First-principles data

compound & symmetry & case & method & remark & result & expt. \\
\hline
epsilon-GaSe & - & Be_Se defect (site 1 of 2), 1-in-16 replacement & rVV10 & doubtful & energy of substitution 3.6 eV & - \\
Sc4InAl2N7 & Cm & - & r²SCAN50 & - & calculated max. energy gap near EF 4.876 eV; calculated highest occupied to lowest unoccupied eigenvalue gap 4.876 eV & - \\
Ca2Rh4NiB4 & Fmmm & - & DFT-PBEsol & - & electronic density of states near the Fermi level (within about 0.4 eV) 0.189 states/eV per atom & - \\
HfTe3 & P21/m & Sn_Hf defect, with 25% tin & rMS-RPBEl & - & electronic density of states near the Fermi level (within about 0.4 eV) 0.460 states/eV per atom & - \\
CoNi3Si4(010) surface & Pmc21 & 11.3 Å slab & BLYP & - & calculated Eg 0.0 eV & - \\
CsBC2F8(010) surface & P21/m & 7.5 Å slab & DFT-PBEsol & - & electron affinity χ 1.2 eV & - \\
V3Ru5(100) surface & Pbam & 7.8 Å slab & vdW-DF-C09 & - & electronic density of states near the Fermi level (within about 0.2 eV) 0.911 states/eV per atom & - \\
inverse Heusler Fe2CoGe & - & Cu_Co defect, with 25% copper & DFT-PBEsol & - & a 5.661 Å; average distance from the dopant site to its 8 nearest neighbors 2.477 Å; relative change in mean atomic volume 1.526 % & - \\
CaMgAl(10-10) surface & P-62m & 13.5 Å slab & SG4 & doubtful & electronic density of states near the Fermi level (within about 0.2 eV) 0.627 states/eV per atom & - \\
Mn2Ir2Co2GaSi & P-4m2 & - & r²SCAN+rVV10 & - & electronic density of states near the Fermi level (within about 0.4 eV) 0.375 states/eV per atom; spin polarization near the Fermi level 59.89 %; max. atomic spin moment ms 3.498 μ_B & - \\
CdHg5Se2Te4 & Cm & neutral Hg_Se defect (next to 4 Hg), 36-atom simulation cell, with respect to the elemental phases & DFT-PBEsol & - & energy of formation 1.7 eV & - \\
Mo2VSe2Te4 & P3m1 & Sb_Se defect (site 1 of 2), 1-in-8 replacement & r²SCAN+rVV10 & - & total spin moment ms of the cell 5 μ_B; max. atomic spin moment ms 1.599 μ_B & - \\
kononovite (NaMgSO4F) & - & - & DFT-PBEsol & - & calculated max. energy gap near EF 5.748 eV; calculated highest occupied to lowest unoccupied eigenvalue gap 5.748 eV & - \\
chalcopyrite InGaAs2(110) surface & - & 10.4 Å slab & HSEsol & - & electron affinity χ 3.9 eV & - \\
Nb4VC5 & - & (110)-oriented film, slab thickness ca. 9 Å, Miller indices {321} referred to the underlying cubic lattice & DFT-r2SCAN & - & electron work function 3.5 eV & - \\
ZrW2O8 & Pmn21 & Cl_O defect (site 4 of 6), 1-in-32 replacement & DFT-HSE06 & - & calculated max. energy gap near EF 3.016 eV; calculated highest occupied to lowest unoccupied eigenvalue gap 1.491 eV; total spin moment ms of the cell 1 μ_B; max. atomic spin moment ms 0.405 μ_B & undoped ZrW2O8 (P213): band gap 4.0 eV (powder) \\
SrPtGe3 & I4mm & (100) surface, 6.7 Å film & rVV10 & doubtful: it includes the strain energy of another functional's geometry & surface formation energy 0.8 J/m^2 & - \\
Ti10TaNbSb4 & I-42m & - & DFT (LDA) & - & calculated Eg 0.0 eV & - \\
HfTi4C5 & I4/m & - & r²SCAN+D3(BJ)+SOC & - & calculated Eg 0.0 eV & - \\
wurtzite HgTe & - & - & CAM-B3LYP & - & calculated Eg 2.1 eV & HgTe (phase not stated): band gap 0.0 eV (zero-gap material) \\
BiNbO4 & P-1 & H substituting for O (site 8 of 8), 6.25% H & DFT-r2SCAN & - & a 5.555 Å; length of lattice vector b 7.731 Å; c lattice constant 7.801 Å; average distance from the dopant site to its 3 nearest neighbors 2.311 Å; relative change in mean atomic volume -0.980 % & - \\
Ni10InSn5 & Immm & - & DFT-PBEsol & - & formation enthalpy -0.2 eV/atom & - \\
Y2ScZr3N6 & C2/m & - & DFT-HSE06 & - & electronic density of states near the Fermi level (within about 0.4 eV) 0.217 states/eV per atom & - \\
HfTi4N4 & I4/m & neutral V_Ti defect, 36-atom simulation cell, with respect to the elemental phases & r²SCAN+SOC & doubtful: it includes the strain energy of another functional's geometry & energy of formation 3.2 eV & - \\
BaAg2Sn2 & I4/mmm & - & DFT-PBEsol & - & electronic density of states near the Fermi level (within about 0.4 eV) 0.386 states/eV per atom & - \\
Co5Pd(11-20) surface & P-3m1 & 7.6 Å slab & DFT-r2SCAN & - & total magnetic moment per atom 1.6 μB per atom & - \\
Ni2HfGe2 & P4/nmm & - & r²SCAN+rVV10 & - & electronic density of states near the Fermi level (within about 0.2 eV) 0.417 states/eV per atom & - \\
padmaite (PdBiSe) & - & neutral Pd_Se defect, 24-atom host supercell & v2-sregTM & - & electronic density of states near the Fermi level (within about 0.4 eV) 0.416 states/eV per atom & - \\
RhNiCu4(110) surface & P4/mmm & 3.6 Å slab & PBEsol+SOC & - & electron work function 5.0 eV & - \\
α-MoO3 & Pnma & Fe_Mo defect, with 12.5% iron & r²SCAN+rVV10 & - & total spin moment ms of the cell 2 μ_B & - \\
Ta5Nb3C8 & R-3m & - & DFT-HSE06 & - & electronic density of states near the Fermi level (within about 0.4 eV) 0.270 states/eV per atom & - \\
AlB2-type MgB2 & P6/mmm & Sc substituting for Mg, 1 in 24 & AM05 & doubtful: it includes the strain energy of another functional's geometry & energy of substitution -2.2 eV & - \\